wurtzite GaN in No. 186, Sc_Ga–Li_Ga, charge -1, spin 1/2, about C1 symmetry, nucleus: Ga with 4 N at 1.94 to 1.95 Å, 3.51 Å from the atom with the most spin; DFT-HSE06; quadrupole coupling eQVzz/h of ⁶⁹Ga: 1.60 MHz; field-gradient asymmetry η: 0.39; net spin on the atom (in its Voronoi cell): -0.002 electrons; net s spin on the atom (in its PAW sphere): -0.001 electrons; net p spin on the atom (in its PAW sphere): -0.001 electrons